Q: What does r2SCAN+U give for Co2GeO3 (P-1)?
A: The nearest neighbours (Ge–O) is 1.88 Å and the nearest neighbours (Co–O) is 1.98 Å.

Q: What does r2SCAN+U give for Rb2UBr6 (Fm-3m)?
A: The nearest neighbours (U–Br) is 2.78 Å and the nearest neighbours (Rb–Br) is 3.90 Å.

Q: What does r2SCAN give for Sc4PtZn3 (P4/mmm)?
A: The nearest neighbours (Sc–Pt) is 2.84 Å and the nearest neighbours (Sc–Zn) is 2.87 Å.

Q: What does r2SCAN give for LiY6In5 (Cmmm)?
A: The nearest neighbours (Y–In) is 3.14 Å and the nearest neighbours (Li–Y) is 3.25 Å.

Task: estimate the r2SCAN+U result for Li2CaMoF8 (I-4).
Answer: nearest neighbours (Li–F) 1.93 Å, nearest neighbours (Mo–F) 2.06 Å and nearest neighbours (Ca–F) 2.30 Å

Task: estimate the r2SCAN+U result for Mn3TeO8 (Cmc21).
Answer: nearest neighbours (Mn–O) 1.88 Å and nearest neighbours (Te–O) 1.91 Å

Q: What does r2SCAN give for Ba4PdZn (C2/c)?
A: The nearest neighbours (Ba–Pd) is 3.19 Å and the nearest neighbours (Ba–Zn) is 3.44 Å.

Task: estimate the r2SCAN result for BaSi6ON8 (Imm2).
Answer: nearest neighbours (Si–O) 1.61 Å, nearest neighbours (Si–N) 1.67 Å and nearest neighbours (Ba–N) 2.81 Å

Q: What does r2SCAN give for Sr8RhAu2 (C2/m)?
A: The nearest neighbours (Sr–Rh) is 2.91 Å and the nearest neighbours (Sr–Au) is 3.16 Å.

Q: What does r2SCAN give for LaScPd2 (P4/mmm)?
A: The nearest neighbours (Sc–Pd) is 2.83 Å and the nearest neighbours (La–Pd) is 3.21 Å.

Task: estimate the r2SCAN+U result for CaCrAs2O7 (P21/c).
Answer: nearest neighbours (As–O) 1.66 Å, nearest neighbours (Cr–O) 2.02 Å and nearest neighbours (Ca–O) 2.31 Å

Task: estimate the r2SCAN+U result for Ag2CuMnF8 (C2).
Answer: nearest neighbours (Mn–F) 1.86 Å, nearest neighbours (Cu–F) 1.92 Å and nearest neighbours (Ag–F) 2.11 Å

Q: What does r2SCAN give for Mn6Co5Ir (Immm)?
A: The nearest neighbours (Mn–Co) is 2.45 Å and the nearest neighbours (Mn–Ir) is 2.53 Å.

Q: What does r2SCAN give for Ti2V4C3P3 (C2/c)?
A: The nearest neighbours (V–C) is 2.08 Å, the nearest neighbours (Ti–C) is 2.13 Å and the nearest neighbours (V–P) is 2.43 Å.

Task: estimate the r2SCAN result for La4Si2Sb (I-42d).
Answer: nearest neighbours (La–Si) 3.05 Å and nearest neighbours (La–Sb) 3.22 Å

Task: estimate the r2SCAN result for Ba2AuGa3Ge4 (P-4m2).
Answer: nearest neighbours (Ga–Ge) 2.58 Å, nearest neighbours (Au–Ge) 2.69 Å and nearest neighbours (Ba–Au) 3.47 Å